Simulation summary

Within transition-state theory on HSE06-D3(BJ)//r2SCAN+rVV10, the reaction Ru(EtCp)* + H2 → RuH* + EtCpH on methylated amorphous SiO2 (a model of SiOCH), with 2.8 Si-CH3 and 1.4 OH per nm², carrying the product of O-H* + Ru(EtCp)2 → O-Ru(EtCp)* + EtCpH (1.45 nm² cell, gas at 10 Pa) (remark: not checked against measurements; a lower path may exist; a spin crossing wasn't calculated; one patch of a glass that a learned potential made; the precursor's own reaction is doubtful; the product can fall back, so it assumes a further step that takes 1 s; the slab may have a lower form) is found to have a base-10 logarithm of the per-site net rate in s⁻¹ at 150 °C, assuming no competing reactions of -26.3, a base-10 logarithm of the per-site net rate in s⁻¹ at 250 °C, assuming no competing reactions of -20.6, a base-10 logarithm of the per-site net rate in s⁻¹ at 350 °C, assuming no competing reactions of -15.9 and a base-10 logarithm of the per-site net rate in s⁻¹ at 450 °C, assuming no competing reactions of -12.5. Within r2SCAN meta-GGA, oxygen vacancy, amorphous InGaZnO4, 270 K/ps cooling (Fermi level at the conduction band minimum, against ½O2) (remark: a learned potential made the glass; not checked against measurements) is found to have an inter-sample standard deviation of the defect formation energy at its most stable site, charge +2 of 0.18 eV and an inter-sample standard deviation of the defect formation energy at its most stable site, charge 0 of 0.22 eV. F(i) in Si (charge -1) was studied in r2SCAN meta-GGA, where its F self-force constant (same in all directions) equals 2.3 eV/Å².